DFT results

Calculations on CsKTeCl6 [F-43m] (+4.5% biaxial strain in the (111) plane) with DFT (PBE) yield an orientationally averaged effective hole mass (harmonic average) of 2.621 m0, a strain energy of 3.211 meV atom⁻¹ and an average in-plane normal stress (+ tensile, − compressive) of 0.547 GPa.
Calculations on LiPbN [P42/mmc] with DFT (PBE) (remark: without LO-TO splitting) yield a highest Γ-point phonon frequency of 716 cm^-1.
With PET-MAD-S 1.6 (machine-learned potential), we obtain for KNaI2 [R-3m] (+3% biaxial strain in the (0001) plane) an atomic volume of 39.6 Å³/atom.
With r2SCAN meta-GGA, we obtain for MgZnSe2 [R3m] a calculated band gap of 2.24 eV.
With LDA+U, we obtain for BaPbTi2O6 [I4mm] (remark: doubtful) an electron band mass of 0.71 m0.
Calculations on ordered Mg0.25Zn0.75S [P3m1] (-2.4% uniaxial strain along [0001]) with DFT (PBEsol) yield an a-axis lattice constant of 3.859 Å, a c-axis length of 12.30 Å, a theoretical density of 3.651 g/cc, a mean NN distance of 2.321 Å, a shortest Mg–neighbor distance in the first coordination shell of 2.380 Å and a distance from magnesium to the furthest atom in its first coordination sphere of 2.425 Å.
With PET-OMat-S (machine-learned potential), we obtain for Ba2FeSnO6 [P4/mmm] (-2.25% uniaxial strain along [001], other dimensions held) a strain energy of 5.071 meV atom⁻¹ and a stress along the uniaxial loading direction (positive for tension) of -5.327 GPa.
With PET-OMAD-S (machine-learned potential), we obtain for TaVN2 [Imm2] an atomic volume of 9.6 Å³/atom.
With PET-OMat-S (machine-learned potential), we obtain for Pb2CGe [P3m1] (remark: without LO-TO splitting) a highest Γ-point phonon frequency of 574 cm^-1.
Calculations on Mg6SiO8 [P63mc] with DFT (PBE) yield a calculated lowest direct band-gap energy E_dir of 0.876 eV.
Calculations on La2AuCoSb4 [P-4m2] (-0.75% biaxial strain in the (001) plane) with PET-OMat-S (machine-learned potential) yield an atomic volume of 25.6 Å³/atom.
With DFT (PBE), we obtain for ordered Mg0.5Cd0.5 [Fd-3m] a lowest zone-center optical phonon frequency (negative if imaginary) of 93.18 cm^-1.